Simulation summary

Within rigid-ion Morse (force field), ordered Ba0.5Sr0.5TiO3 (space group Imm2, no. 44) (+1.5% (001) biaxial strain, out-of-plane dimension fixed) (remark: doubtful) is found to have an energy difference ΔE with respect to the unstrained lattice of 6.759 meV per atom and a ⟨σ∥⟩ (tension positive) of 5.588 GPa.
Pb3S2Se (space group C2/m) (+4.5% shear strain between [001] and [010]) was studied in PET-OMat-S (machine-learned potential), where its energy difference ΔE with respect to the unstrained lattice equals 2.625 meV per atom and its shear component of the stress tensor equals 0.682 GPa.
Cd5ZnS6 (space group P3m1) (-0.5% biaxial strain in the (0001) plane) was studied in CHGNet 0.3.0 (machine-learned potential), where its energy difference ΔE with respect to the unstrained lattice equals 0.261 meV per atom and its ⟨σ∥⟩ (tension positive) equals -0.306 GPa.
Within rigid-ion Morse (force field), magnesium zinc oxide (Mg2ZnO3) (space group I4/mmm, no. 139) (applied [001]–[110] shear of +3%) is found to have an energy difference ΔE with respect to the unstrained lattice of 2.918 meV per atom and a shear component of the stress tensor of 3.329 GPa.
Within PBE, a sheet of Ga6Te3Se2S (+1% biaxial strain in its plane) is found to have an energy difference ΔE with respect to the unstrained lattice of 1.151 meV per atom and a mean in-plane stress (σxx + σyy)/2 (negative in compression) of 0.575 N/m.
Within MACE-MPA-0 (machine-learned potential), vacancy-ordered double perovskite Cs2SnCl6 ([001] axis strained uniaxially by +0.8%) is found to have an energy difference ΔE with respect to the unstrained lattice of 0.116 meV per atom and a σ (uniaxial, tension positive) of 0.134 GPa.
zircon-type CaCrO4 (+1.5% (001) biaxial strain) was studied in revPBE, where its energy difference ΔE with respect to the unstrained lattice equals 1.818 meV per atom and its ⟨σ∥⟩ (tension positive) equals 1.270 GPa.
Within EAM (force field), NiAu (space group C2/m) (-2% biaxial strain in the (100) plane) is found to have an energy difference ΔE with respect to the unstrained lattice of 9.016 meV per atom and a ⟨σ∥⟩ (tension positive) of -5.382 GPa.
Within r²SCAN, ordered Sn0.125Si0.875 (space group Amm2, no. 38) (-1% (001) biaxial strain) is found to have an energy difference ΔE with respect to the unstrained lattice of 2.215 meV per atom and a ⟨σ∥⟩ (tension positive) of -1.661 GPa.
Within PBE+D3(BJ), ordered MgS0.5Se0.5 (space group P-4m2, no. 115) ([001] axis strained uniaxially by +1.6%) is found to have an energy difference ΔE with respect to the unstrained lattice of 0.466 meV per atom and a σ (uniaxial, tension positive) of 0.422 GPa.
lithium tin nitride (Li2SnN2) (space group P-3m1, no. 164) ([0001] axis strained uniaxially by +1%) was studied in PBE+D3, where its energy difference ΔE with respect to the unstrained lattice equals 0.560 meV per atom and its σ (uniaxial, tension positive) equals 1.696 GPa.
FeCoPtNi5 (space group P4/mmm) (+1.2% uniaxial strain along [110]) was studied in PET-OMat-S (machine-learned potential), where its energy difference ΔE with respect to the unstrained lattice equals 1.222 meV per atom and its σ (uniaxial, tension positive) equals 2.751 GPa.
tin germanide (SnGe5) (space group C2/m, no. 12) (-0.5% (001) biaxial strain) was studied in PBE, where its energy difference ΔE with respect to the unstrained lattice equals 0.585 meV per atom and its ⟨σ∥⟩ (tension positive) equals -0.510 GPa.
Within PBEsol+D3(BJ), ordered Ba0.5Sr0.5Au5 (space group P6/mmm, no. 191) ([0001] axis strained uniaxially by +0.8%) (remark: doubtful: it includes the strain energy of another functional's geometry) is found to have an energy difference ΔE with respect to the unstrained lattice of 1.617 meV per atom.
ordered Sn0.25Si0.25Ge0.5 (space group I-42d, no. 122) (-3% (001) biaxial strain, out-of-plane dimension fixed) was studied in PET-MAD-S 1.6 (machine-learned potential), where its energy difference ΔE with respect to the unstrained lattice equals 21.55 meV per atom and its ⟨σ∥⟩ (tension positive) equals -5.004 GPa.
Within PET-OMat-S (machine-learned potential), Mn2Ni4InSb (space group R-3m) (+1% biaxial strain in the (0001) plane, other dimensions held) is found to have an energy difference ΔE with respect to the unstrained lattice of 2.681 meV per atom and a ⟨σ∥⟩ (tension positive) of 3.023 GPa.